Compound; Symmetry; Case; Functional; Remark; Result
Pca2₁ HfO2 with 6.25% In on cation sites, compensated by vacancies on 1.56% of O sites; -; (111)-oriented film, ε = -2% (biaxial), one Hf30In2O63 special quasirandom structure, monodomain, x1 along the long cell axis, x3 along P referenced to fluorite; r2SCAN+rVV10; not checked against measurements; "piezoelectric constant e33 -1.50 C m⁻²; piezoelectric constant e31 -1.10 C m⁻²; piezoelectric constant e32 -1.31 C m⁻²; piezoelectric constant e15 -0.06 C m⁻²; piezoelectric constant e24 0.67 C m⁻²"
CH3 adsorbed on the Ru (0001) facet; -; -; RPBE//rev-vdW-DF2; the same calculation in rev-vdW-DF2 missed its lab check; "adsorption energy E_ads (negative = bound) -1.78 eV; ΔE_form (ref. CH4(g) and H2(g)) 0.59 eV"
lone iridium adatom at an A step on Ir(111) whose edge has ruthenium in every second site; -; -; transition-state theory on PBEsol; "the same calculation in r2SCAN+rVV10 missed its lab check on barriers; the added element's arrangement is assumed"; "rate constant k(25 °C) per path for terrace hops 1800 s⁻¹; rate constant k(100 °C) per path for terrace hops 130000 s⁻¹; rate constant k(250 °C) per path for terrace hops 1.6e+07 s⁻¹; rate constant k(400 °C) per path for terrace hops 2.4e+08 s⁻¹"
Ni5Al3; Cmmm; antisite disorder, long-range order parameter 0.76, where 1 is ordered and 0 random; DFT-PBEsol; a cell changed shape, which a film might not allow; "RMS atomic displacement from lattice sites 0.14 angstrom; largest principal strain against the perfect crystal at equal volume (in any cell, uncertain by up to 2 points) 3.9 %"